r2SCAN meta-GGA predicts that the (100) face of LiThCu4 intermetallic in F-43m has a surface energy σ of 1.3 J m⁻².
r2SCAN+rVV10 predicts that the Cd2Sr4As2Se3 (0001) surface in P63/mmc has an ionization energy of 4.4 eV.